{"formula": "YHf3Fe8", "sg": "R3m", "xc": "r2SCAN", "mean Bader basin volume (Y) [Å³]": 13.9, "mean Bader basin volume (Hf) [Å³]": 15.1, "mean Bader basin volume (Fe) [Å³]": 15.1}